Task: estimate the PBE0-D3(BJ) result for the gas-phase reaction SiMe3(OMe) → SiMe3 + OMe (remark: not checked against measurements).
Answer: bond-breaking enthalpy at 298 K 458.9 kJ mol⁻¹ and reaction entropy at a temperature of 298 K and a pressure of 1 bar 165 J/(mol K)

Q: What does HSE06+rVV10 on r2SCAN+rVV10 geometries give for single Na atom on freestanding pristine hexagonal bilayer SiO<sub>2</sub> (remark: not checked against measurements)?
A: The barrier to cross the sheet from its landing position is 0.65 eV.